Computed values

According to GGA-PBEsol, W5TaAl2 (P-4m2) has a volume of 15.5 Å³ per atom.
According to GGA-PBEsol, Pb4SSe2Te (R3m) (-1.5% biaxial strain in the (11-20) plane) has an energy relative to the unstrained cell of 4.120 meV/atom and a mean in-plane stress, positive in tension of -1.564 GPa.
According to LC-ωPBE, Fr2Tl2I3Br (Pm) (-1% uniaxial strain along [001]) has a computed smallest direct gap of 8.343 eV.
At the r²SCAN level, Ti2HgI3Br (Cm) shows a formation energy of -0.89 eV per atom.
According to r2SCAN+rVV10, In4Al3As2Sb5 (R3m) (+1% uniaxial strain along [0001]) has a computed band gap of 0.00 eV.
According to GGA-PBEsol, ordered Ga0.75Al0.25Sb (P-4m2) (remark: without LO-TO splitting) has a highest zone-center phonon frequency of 328 cm⁻¹.
At the r²SCAN level, SiSeS (I2_12_12_1) shows a transverse speed of sound in a polycrystal of 2.499 km/s and an elastic Debye temperature of 283.6 K.
According to SG4, Na2KPS4 (I-42m) has a hole mass (harmonic mean over directions) of 1.558 m_e, an elastic constant C11 of 50.48 GPa, an elastic constant C12 of 13.98 GPa, an elastic constant C13 of 14.52 GPa and an elastic constant C33 of 27.61 GPa.
According to AM05, Zr2PdAl2 (P4/mbm) has a density of states within about 0.2 eV of the Fermi level of 0.458 states/eV per atom.
At the HSE level, Ga3Al2P2Sb3 (R3m) (remark: without LO-TO splitting) shows a highest zone-center phonon frequency of 429 cm⁻¹.
At the revPBE0 level, wurtzite magnesium telluride shows a computed band gap of 4.06 eV. When it is measured, the band gap is 3.49 eV (β, wurtzite, direct).
According to GGA-PBEsol, BaSr2CaPd (P4/mmm) has a formation energy of -0.25 eV per atom.
At the r²SCAN level, YCo2Ge2 (I4/mmm) (+1.5% biaxial strain in the (001) plane) shows a strain normal to the (001) plane of -1.367 %.
According to GGA-PBEsol, Ti3Co2Cu3 (P-62m) has a lowest optical phonon at the zone centre (negative if imaginary) of 113.9 cm⁻¹.
According to r²SCAN, Ga4BSb5 (Imm2) has a lowest optical phonon at the zone centre (negative if imaginary) of 51.33 cm⁻¹, a mean lattice thermal conductivity at 300 K of 21.26 W/(m K) and a mean lattice thermal conductivity at 300 K with a single isotope of each element of 21.72 W/(m K).
At the GGA-PBEsol level, Mn2GaSi (P4/mmm) shows a longitudinal speed of sound in a polycrystal of 6.007 km/s, a transverse speed of sound in a polycrystal of 3.028 km/s and an elastic Debye temperature of 442.6 K.
At the PET-OMat-S (machine-learned potential) level, Ni2CuPb (I4/mmm) shows a volume of 14.1 Å³ per atom.
According to PET-OMat-S (machine-learned potential), Ca2Cu3Ga (Cm) has a shear modulus (Hill average) of 23.39 GPa, a Young's modulus (Hill average) of 61.76 GPa, a Poisson's ratio (Hill average) of 0.320, a longitudinal speed of sound in a polycrystal of 4.256 km/s, a transverse speed of sound in a polycrystal of 2.189 km/s and an elastic Debye temperature of 272.1 K.
At the r2SCAN+rVV10 level, LaCo2SiGe (I4mm) shows a volume of 16.3 Å³ per atom.
At the vdW-DF2 level, tantalum ditelluride (TaTe2) (P6_3/mmc) (on the lattice of VTe2) shows a density of states within about 0.2 eV of the Fermi level of 1.013 states/eV per atom.
According to MACE-MPA-0 (machine-learned potential), Co4HfNbSi4 (Cmmm) (+2.4% uniaxial strain along [100], other dimensions held) has an energy relative to the unstrained cell of 7.681 meV/atom and a uniaxial stress, positive in tension of 7.473 GPa.
According to PET-OMat-S (machine-learned potential), Ni2CuGa (P4/mmm) (+6.75% shear strain between [110] and [001]) has a lowest optical phonon at the zone centre (negative if imaginary) of 147.6 cm⁻¹.
According to DFT-LDA, Ti3AuN2 (P6_3/mmc) has a density of states within about 0.4 eV of the Fermi level of 0.600 states/eV per atom.
According to r2SCAN+D3(BJ), Sc4O4I3Br (Cm) has a density of 4.504 g/cm³, a mean distance to the nearest neighbour of 2.385 Å, a lattice constant a of 18.97 Å, a lattice constant b of 3.836 Å, a lattice constant c of 7.143 Å and a β of the conventional cell of 92.30 °.
At the PET-MAD-S 1.6 (machine-learned potential) level, ordered Mg0.5Cd0.5O (I-42d) (remark: without LO-TO splitting) shows a highest zone-center phonon frequency of 551 cm⁻¹.
At the GGA-PBEsol level, Cd2MgCaSe4 (P2/m) (remark: without LO-TO splitting) shows a highest zone-center phonon frequency of 234 cm⁻¹.
At the GGA-PBEsol level, Pt5Al3 (Cmmm) shows an elastic Debye temperature of 321.7 K.
At the HSEsol level, Hf2Ti2O (P4/mmm) (+2% uniaxial strain along [110]) (remark: without LO-TO splitting) shows a highest zone-center phonon frequency of 509 cm⁻¹.
According to rVV10, WTlOI3Br (Cm) has a volume of 30.5 Å³ per atom.
According to HSE, BaSrCa2As2O (I4mm) has a formation energy of -1.85 eV per atom.
At the MACE-MPA-0 (machine-learned potential) level, TaNiCo3Cu (R3m) shows a volume of 12.2 Å³ per atom.
At the OFR2 level, Ti8Mo2NiPt (I4/mmm) (remark: doubtful: it includes the strain energy of another functional's geometry) shows a formation energy of -0.26 eV per atom.